DFT results

N(ads) on bare ZrN(100), atomic adsorption, coverage of 0.73 nm⁻² by rev-vdW-DF2 (remark: the same calculation in r2SCAN+rVV10 missed its lab check) -> Ead (negative values indicate attraction to the surface) -4.58 eV, E(adsorbate/surface) − E(surface) − ½E(N₂) 0.58 eV
Si₂H₆ on F-functionalized α-cristobalite SiO₂(101) (4.9 F per nm²), undissociated, 0.61 molecules/nm² by ωB97M-V//r2SCAN+rVV10 (remark: not checked against measurements) -> Ead (negative values indicate attraction to the surface) -0.34 eV
GeH₄ on amorphous HfO₂ (6.7 F per nm²), undissociated, 0.84 molecules/nm² by RPBE-D3//r2SCAN+rVV10 (remark: not checked against measurements; one small patch, and a learned potential made the glass; the surface is metastable, as it has a lower form) -> Ead (negative values indicate attraction to the surface) -0.47 eV
HI* on CO-precovered Ir(111), 7.8 CO nm⁻², cell cross-section 1.03 nm^2 by rev-vdW-DF2 (remark: this method missed its lab check on clean surfaces; the layer rearranges into a higher form than its reference, and a lower one may exist; an adsorbed state may be short-lived) -> adsorption energy, with more negative values meaning stronger binding -0.34 eV, coverage-induced change in adsorption energy from the clean surface (positive if weaker) 0.37 eV
hexafluorobutadiene adsorbed on 4H-SiC(0001), with one H on each top Si atom, undissociated, 1.02 molecules/nm² by r2SCAN+rVV10 (remark: not checked against measurements) -> Ead (negative values indicate attraction to the surface) -0.35 eV
CH₃OH adsorbed on Ru(10-15) precovered with trimethylenemethane at 2.2 per nm², 1.35 nm² cell, tmm: trimethylenemethane by optB88-vdW//rev-vdW-DF2 (remark: the same calculation in rev-vdW-DF2 missed its lab check on clean surfaces; the layer rearranges into a lower form than its reference; the layer has a lower arrangement that the search missed; the search may have missed a lower arrangement of the layer) -> adsorption energy, with more negative values meaning stronger binding -0.85 eV, coverage-induced change in adsorption energy from the clean surface (positive if weaker) 0.19 eV
RhCl(CO)₂* on NH-precovered Rh(211), 7.5 NH nm⁻², cell cross-section 1.07 nm^2 by r2SCAN+rVV10//rev-vdW-DF2 (remark: the same calculation in rev-vdW-DF2 missed its lab check on clean surfaces; the layer rearranges into a higher form than its reference, and a lower one may exist; an adsorbed state may be short-lived; the slab's lower magnetic state isn't used) -> adsorption energy, with more negative values meaning stronger binding -3.62 eV
NO* on rutile TiO₂(110) chlorinated with 2.6 on-top and 2.6 bridging Cl per nm², undissociated, 0.87 molecules/nm² by r2SCAN+rVV10 (remark: not checked against measurements; depends on the slab's thickness) -> Ead (negative values indicate attraction to the surface) -0.56 eV
Mo(PF₃)₆* on CO-precovered Mo(110), 8.0 CO nm⁻², cell cross-section 1.75 nm^2 by r2SCAN+rVV10//rev-vdW-DF2 (remark: the same calculation in rev-vdW-DF2 missed its lab check on clean surfaces) -> adsorption energy, with more negative values meaning stronger binding -0.77 eV, coverage-induced change in adsorption energy from the clean surface (positive if weaker) -0.11 eV
CF₂ adsorbed on hydroxylated MgO(111), with 13.1 bridging OH per nm², undissociated, 1.09 molecules/nm² by HSE06-D3//r2SCAN+rVV10 (remark: not checked against measurements; at best metastable, as a reacted form is lower in r2SCAN+rVV10) -> Ead (negative values indicate attraction to the surface) -0.77 eV
SiH2I2 adsorbed on Si-terminated NiSi2(111) precovered with 15.6 Si per nm², 1.15 nm² cell by optB88-vdW//rev-vdW-DF2 (remark: the same calculation in rev-vdW-DF2 missed its lab check on clean surfaces) -> adsorption energy, with more negative values meaning stronger binding -0.58 eV, coverage-induced change in adsorption energy from the clean surface (positive if weaker) 0.06 eV
adsorbed SiCl₄ on the silicon-terminated (10-12) surface of NbSi₂ already bearing 3.9 CH₃O per square nanometer, cell cross-section 1.53 nm^2 by optB88-vdW//rev-vdW-DF2 (remark: the same calculation in rev-vdW-DF2 missed its lab check on clean surfaces) -> adsorption energy, with more negative values meaning stronger binding -0.55 eV, coverage-induced change in adsorption energy from the clean surface (positive if weaker) -0.03 eV